DFT results

The reaction O-H* + HfCl4 → O-HfCl3* + HCl on wurtzite CoO(0001) with 5.7 bridging OH per nm² (a model of cobalt's native oxide) (1.40 nm² cell) was studied in optB88-vdW//r2SCAN+rVV10 (remark: r2SCAN+rVV10 missed its lab check on barriers; other bonds change too; the products lie above the transition state; the saddle covers only an earlier part of the step; the saddle covers only part of the step; this method nearly closes the oxide's gap), where its E_TS relative to the separated reactants equals -2.27 eV.
Within CCSD(T)//ωB97X-D3(BJ), the gas-phase dissociative electron attachment e⁻ + TaCl2Br → TaClBr⁻ + Cl (remark: not checked against measurements; a ground state's spin is unsure) is found to have a reaction threshold energy from thermochemistry at 0 K of 3.03 eV.
a single Ti_Rh defect on a site 0.7 Å under the stepped (211) surface of Rh was studied in BEEF-vdW on rescaled rev-vdW-DF2 geometries (remark: the same calculation in rev-vdW-DF2 missed its lab check on pure metals), where its ΔE_sub (Ti from Ti(s), Rh to Rh(s)) equals -2.34 eV and its segregation energy relative to the equivalent site 4.5 Å below the surface (negative if this site is favored) equals -0.12 eV.
Within PW6B95-D3(BJ)//ωB97X-D3(BJ), the gas-phase formation of MoBr3I and HBr from MoBr4 and HI by protonolysis (remark: the same calculation in ωB97M-V missed its lab check on transition metals' reaction enthalpies) is found to have an enthalpy of reaction at 298 K of -2.5 kJ/mol.